molybdenum diphosphide (space group Cmc2₁), sheared by +4.5% between the [100] and [010] axes
functional: GGA-PBEsol
density of states within about 0.2 eV of the Fermi level: 0.167 states/eV per atom
energy relative to the unstrained cell: 11.66 meV/atom
shear stress: 5.754 GPa

Pb₂ZrNbO₆ (space group P4/mmm), sheared by +3.6% between the [110] and [001] axes
functional: GGA-PBEsol
remark: doubtful: the cells may differ in a second way, such as a distortion that only some of them made, so their differences needn't come from the stated change
density of states within about 0.2 eV of the Fermi level: 0.316 states/eV per atom
energy relative to the unstrained cell: -0.490 meV/atom
shear stress: 0.911 GPa

cubic lanthanum ferrite, at a pressure of 6 GPa
functional: revPBE
density of states within about 0.2 eV of the Fermi level: 0.461 states/eV per atom
spin polarisation near the Fermi level: -55.47 %

Mn3Ni3AsP2 (space group P-6)
functional: GGA-PBEsol
remark: not the ground state
density of states within about 0.2 eV of the Fermi level: 0.684 states/eV per atom
spin polarisation near the Fermi level: -46.40 %
largest spin moment on one atom: 2.476 μB

VWS₃Se (space group P3m1), in the unit cell of TaWS₃Se
functional: optB88-vdW
density of states within about 0.2 eV of the Fermi level: 0.338 states/eV per atom
spin polarisation near the Fermi level: -52.19 %
largest spin moment on one atom: 0.688 μB

Hf2Nb2CrN5 (space group I4/mmm), -1.2% biaxial strain in the (001) plane
functional: GGA-PBEsol
density of states within about 0.2 eV of the Fermi level: 0.414 states/eV per atom
spin polarisation near the Fermi level: 15.88 %
largest spin moment on one atom: 2.446 μB
energy relative to the unstrained cell: 6.138 meV/atom
mean in-plane stress, positive in tension: -7.804 GPa

ordered TaW₀.₅Mo₁.₅ (space group Amm2), sheared by +6.75% between the [001] and [100] axes
functional: PBE+SOC
density of states within about 0.2 eV of the Fermi level: 0.520 states/eV per atom

CdTi₂SiO₆ (space group P3̄m1)
functional: GGA-PBEsol
density of states within about 0.2 eV of the Fermi level: 0.362 states/eV per atom